| Compound | Case | Functional | Remark | Log10 of the uptake rate on Mo(110) over that on crystalline HfO2 (250 °C) | Log10 of the uptake rate on Mo(110) over that on crystalline HfO2 (400 °C) | Log10 of the uptake rate on Mo(110) over that on crystalline HfO2 (550 °C) |
|---|---|---|---|---|---|---|
| bare Mo(110) versus hydroxylated monoclinic HfO2(-111), with 2.3 terminal OH and 2.3 bridging OH per nm² | initial uptake of MoCl5 with no inhibitor, precursor at 10 Pa | transition-state theory on rev-vdW-DF2//r2SCAN+rVV10 (no better than guessing on published processes) | this method missed its lab check on sticking probabilities; first steps on ideal surfaces, not a film's selectivity; this approach missed its lab check on selectivity; uptake on Mo(110) may be too high; uptake on crystalline HfO2 may be too high | 0.0 | 0.0 | 0.0 |